Formula	Symmetry	System	Method	Remark	Result	lab value
tetragonal PtNi8	I4/mmm	-	GAM	doubtful: it includes the strain energy of another functional's geometry	enthalpy of formation -0.01 eV per atom	-
trigonal Ti2SnS3Se3	P3m1	uniaxial strain ε = -1% along [1-100]	LDA	-	density of electronic states g(E) within roughly 0.2 eV on either side of the Fermi level 0.191 states/eV per atom	-
AgHBr2	I4/mcm	-	MACE-MPA-0 (machine-learned potential)	-	lowest optical-branch frequency at the BZ center (negative for an imaginary mode) -34.69 1/cm	-
trigonal W3VMn8	P3m1	-	LAK	-	density of electronic states g(E) within roughly 0.4 eV on either side of the Fermi level 1.253 states/eV per atom	-
TaWMoS6	Cm	+2% biaxial strain in the (001) plane, other dimensions held	r²SCAN+D3(BJ)	-	density of electronic states g(E) within roughly 0.2 eV on either side of the Fermi level 0.277 states/eV per atom; E_strain 6.227 meV per atom; direction-averaged in-plane stress σip (positive for tension) 2.783 GPa	-
orthorhombic Rh7Ge	Pmm2	-	GGA-PBEsol	-	volumetric mass density 12.00 g/cm^3; average nearest-neighbor distance ⟨dNN⟩ 2.665 Å; lattice parameter along the a axis 4.360 Å; b lattice parameter 5.412 Å; unit-cell parameter c 4.652 Å; ⟨d⟩ from the Rh site to its 12 NNs 2.686 Å	-
VZrCN	R3m	-1% uniaxial strain along [0001]	GGA-PBEsol	-	density of electronic states g(E) within roughly 0.2 eV on either side of the Fermi level 0.445 states/eV per atom; Fermi-surface average of vF 4.101 10⁵ m/s; E_strain 1.349 meV per atom; applied uniaxial stress (σ > 0 for tension) -4.136 GPa	-
TiCo2Zn3	Cmmm	-	r²SCAN	-	net magnetic moment μ 0.40 Bohr magnetons per atom	-
monoclinic TiSn2S2Te2Se2	C2/m	under biaxial strain of -3% in the (100) plane	LDA	-	density of electronic states g(E) within roughly 0.2 eV on either side of the Fermi level 0.345 states/eV per atom	-
orthorhombic PbSn2CdTe4	Pmm2	keeping the PbSn2ZnTe4 lattice	r²SCAN	-	density of electronic states g(E) within roughly 0.2 eV on either side of the Fermi level 0.088 states/eV per atom	-
Ca2AgGe2	C2/m	on the lattice of Ca2CuGe2	BEEF-vdW	-	density of electronic states g(E) within roughly 0.2 eV on either side of the Fermi level 0.313 states/eV per atom	-
tetragonal MoPt5Cu4	P4/mmm	-	EAM (force field)	-	atomic volume 13.4 Å3/atom	-
tetragonal Sr2Pd4As3	I-4m2	under biaxial strain of +1% in the (001) plane	PET-OMat-S (machine-learned potential)	-	atomic volume 21.5 Å3/atom	-
tetragonal Ca2FeMoO6	P4/mmm	-	GGA-PBEsol	doubtful	enthalpy of formation -2.25 eV per atom	-
monoclinic MoIr3Pt2	C2/m	-	GGA-PBEsol	-	volumetric mass density 20.30 g/cm^3; average nearest-neighbor distance ⟨dNN⟩ 2.701 Å; lattice parameter along the a axis 9.088 Å; b lattice parameter 2.741 Å; unit-cell parameter c 7.716 Å; conventional unit cell angle β 115.2 °	-
InMoIr2	P4/mmm	-	RPA@r²SCAN	-	enthalpy of formation -0.25 eV per atom	-
orthorhombic CoCu3	Cmcm	parallel (FM) spin order	r²SCAN	-	density of electronic states g(E) within roughly 0.4 eV on either side of the Fermi level 0.589 states/eV per atom; spin polarization near the Fermi level -44.63 %; largest on-site spin moment 1.937 μB	-
rhombohedral Be3HgZn3Se7	R3m	-	SevenNet-0 (machine-learned potential)	-	lowest optical-branch frequency at the BZ center (negative for an imaginary mode) 25.49 1/cm	-
Hg4Se3S	Cc	-	r²SCAN+D3(BJ)	doubtful: the cells may differ in a second way, such as a distortion that only some of them made, so their differences needn't come from the stated change	reflectivity at 589 nm 31.73 %	-
MnGe2	I4/mcm	-	GGA-PBEsol	-	density of electronic states g(E) within roughly 0.2 eV on either side of the Fermi level 0.613 states/eV per atom; spin polarization near the Fermi level 1.42 %; largest on-site spin moment 1.521 μB; magnetocrystalline anisotropy energy E_MCA (positive favors an easy axis) -0.031 meV per atom; magneto-crystalline anisotropy energy (MAE) per volume (positive values favour an easy axis) -0.357 MJ/m³; element-resolved orbital moment for the most magnetic element 0.021 μB	-
CO2-III	Cmce	at 0.5 GPa	HSE06+BSE	-	lowest direct exciton binding energy 4.783 eV; n(589 nm) with excitonic effects 1.516	CO2 (solid, Pa-3) at ambient pressure: refractive index 1.41 (at 589 nm)
monoclinic Ca2IrGaO6	C2/m	-	BLYP	doubtful: it includes the strain energy of another functional's geometry	enthalpy of formation -2.05 eV per atom	-
trigonal Zr3S4Te2	P3m1	-	r²SCAN+D3(BJ)	-	atomic volume 25.3 Å3/atom	-
tetragonal As3Cl14Br	I4/m	-	r²SCAN0	-	computed band gap Eg 2.51 eV	-
tetragonal Ba2CaNAs	P4/mmm	-	B1WC	-	computed band gap Eg 0.34 eV	-
monoclinic Ag4Hg2SiGeSe4Te4	C2	-	GGA-PBEsol	-	enthalpy of formation -0.12 eV per atom	-
orthorhombic LaPtPd2Ga2	Cmmm	-	r²SCAN	-	atomic volume 18.3 Å3/atom	-
orthorhombic Cd3STe2	Imm2	-	LDA	-	atomic volume 29.8 Å3/atom	-
TiCrC	R3m	-	SevenNet-l3i5 (machine-learned potential)	-	enthalpy of formation -0.40 eV per atom	-
LaZr2Pb	Cmcm	-	GGA-PBEsol	-	density of electronic states g(E) within roughly 0.2 eV on either side of the Fermi level 1.143 states/eV per atom; modulus of rigidity (Hill average) 23.41 GPa; Hill-averaged Young's modulus 62.58 GPa; Poisson's ratio (Voigt–Reuss–Hill average) 0.337; speed of sound (longitudinal, polycrystalline) 3.441 km s⁻¹; shear sound speed (polycrystalline) 1.707 km s⁻¹	-
monoclinic Ba5Hg	C2/m	-	HSE	-	lowest optical-branch frequency at the BZ center (negative for an imaginary mode) 29.75 1/cm	-
trigonal KLaFeCl6	P312	keeping the KYFeCl6 lattice	r²SCAN	doubtful: the cells may be in different spin or electronic states, so their differences needn't come from the stated change	density of electronic states g(E) within roughly 0.2 eV on either side of the Fermi level 0.619 states/eV per atom; spin polarization near the Fermi level -100 %	-